Within r²SCAN-L, a N_C center (site 1 of 4) in Ta6TiC7 (R-3m) (with 14.3% nitrogen) is found to have a DOS within ~0.4 eV of EF of 0.333 states/eV per atom.
Mg3YRhNi7 (Cm) was studied in optB88-vdW, where its DOS within ~0.4 eV of EF equals 0.920 states/eV per atom.
A neutral Ta-on-Cu antisite in TiTaCu2Ge4 (P4mm) (32-atom cell) was studied in mBEEF, where its DOS within ~0.4 eV of EF equals 0.317 states/eV per atom.
Within r²SCAN, Cu3Au-type SnNi3 is found to have a DOS within ~0.4 eV of EF of 0.782 states/eV per atom, a modulus of rigidity (Hill average) of 87.34 GPa, a Young's modulus (Voigt–Reuss–Hill average) of 226.6 GPa, an elastic stiffness constant C11 of 270.2 GPa, an elastic stiffness constant C12 of 144.3 GPa and an elastic stiffness constant C44 of 108.7 GPa.
BaCu2P4 (Fddd) was studied in GGA-PBEsol, where its DOS within ~0.4 eV of EF equals 0.182 states/eV per atom.
Within r²SCAN, a Ti_Ta center (site 2 of 3) in Ta6NbN7 (Pm) (1/12 substitution) is found to have a DOS within ~0.4 eV of EF of 0.249 states/eV per atom.
Within BEEF-vdW, a neutral V_Nb center (next to 6 N) in ordered Ta0.5Nb1.5CN (P-6m2) (32-site supercell) is found to have a DOS within ~0.4 eV of EF of 0.395 states/eV per atom.
Within OFR2, a neutral Ir-on-Y antisite in CaYIr4 (F-43m) (24-atom cell) is found to have a DOS within ~0.4 eV of EF of 0.855 states/eV per atom.
A neutral Si_Rh center in Rh2PdSi2 (P4/mbm) (30-site supercell) was studied in r²SCAN, where its DOS within ~0.4 eV of EF equals 0.298 states/eV per atom.
A S_Se center (site 5 of 5) in SnPt4Se10 (P-3m1) (with 10% sulfur) was studied in OFR2, where its DOS within ~0.4 eV of EF equals 0.179 states/eV per atom.
Within HSE, a Hf_Y center (next to 4 Al and 4 Zn) in Y4ZnAl3 (P4/mmm) (with 25% hafnium) is found to have a DOS within ~0.4 eV of EF of 0.386 states/eV per atom.
Within r²SCAN+D3(BJ), a Cl_Se center (site 2 of 4) in NbW3Se8 (Pmm2) (1/16 substitution) is found to have a DOS within ~0.4 eV of EF of 0.301 states/eV per atom.
Within AM05, Ir2Si (Pnma) is found to have a DOS within ~0.4 eV of EF of 0.495 states/eV per atom.
Within r²SCAN+rVV10, a neutral V_Co center in CoFe (P-6m2) (36-site supercell) is found to have a DOS within ~0.4 eV of EF of 0.926 states/eV per atom, a spin polarization near EF of -71.50 %, a total spin moment per cell of 79.61 μ_B and a largest atomic spin magnetic moment of 2.802 μ_B.
Within r²SCAN, YbCd (Pm-3m) (remark: doubtful) is found to have a DOS within ~0.4 eV of EF of 5.423 states/eV per atom.
A Nb_Hf center (14-fold site) in Hf6CoP2 (P31m) (1/18 substitution) was studied in r²SCAN+SOC, where its DOS within ~0.4 eV of EF equals 0.635 states/eV per atom.